Calculated properties

| formula | symmetry | system | theory | remark | calculated band gap [eV] | measured |
|---|---|---|---|---|---|---|
| tetragonal AgCuMgSnTe₄ | I4̄, tetragonal | -1% uniaxial strain parallel to [001] | evGW0@r2SCAN | - | 0.66 | - |
| Hg2SiGeP4 | I-4 | - | HSE06 | - | 1.45 | - |
| zinc-blende MgTe | - | - | HSE06 | - | 3.26 | band gap = 3.4 eV (zincblende, direct, low temperature) |
| RbK2ReO4 | I-4 | at 15 GPa | evGW@r2SCAN | - | 5.72 | - |
| orthorhombic TiSi₃C₄ | Pmm2, orthorhombic | under biaxial strain of +0.5% in the (001) plane | r2SCAN | - | 1.62 | - |
| tetragonal HfSeH₂ | I4mm, tetragonal | - | HSE06 | - | 1.09 | - |
| rhombohedral MnSnF₆ | R3̄, rhombohedral | - | r2SCAN | not the ground state | 2.02 | - |
| rhombohedral MgHfN₂ | R3̄m, rhombohedral | - | HSE12 | - | 2.54 | - |
| D019 Fe₃Ga | - | - | HISS | - | 0.00 | - |
| trigonal WTaSi₂C₄ | P3m1, trigonal | - | HSE06 | - | 0.00 | - |
| monoclinic Li₅InO₄ | P2/m, monoclinic | - | GW (G0W0 from r2SCAN) | - | 5.68 | - |
| 6H-ZnS | - | - | HSE06 | - | 3.31 | band gap = 3.84 eV (6H) |